Simulation summary

HSE predicts that ordered InP$_{0.5}$Sb$_{0.5}$ [Pmc2$_{1}$, orthorhombic] has a calculated smallest direct gap of 0.476 eV.

HSE predicts that ordered GaP$_{0.5}$As$_{0.5}$ [Pmn2$_{1}$, orthorhombic] has a calculated smallest direct gap of 2.025 eV. In the lab, GaP0.5As0.5 (alloy, F-43m) shows a smallest direct gap of 2.04 eV (polycrystal, 1e+17 carriers per cm³, 300 K, electroreflectance).

EAM (force field) gives TiPt6Pd [P4/mmm] (at 15 GPa) a lowest optical phonon at the zone centre (negative if imaginary) of 75.26 cm⁻¹.

GGA-PBEsol predicts that Sc$_{2}$ZrN$_{3}$ (scandium zirconium nitride) [Immm, orthorhombic] (-1.5% uniaxial strain along [010]) has a density of states within about 0.2 eV of the Fermi level of 0.183 states/eV per atom, an energy relative to the unstrained cell of 3.901 meV/atom and a uniaxial stress, positive in tension of -7.546 GPa.